Simulation summary

| Compound | Symmetry | Method | Theoretical E_gap [eV] |
|---|---|---|---|
| Na2CuCrF7 | Pnma | HSE06 hybrid DFT | 4.33 |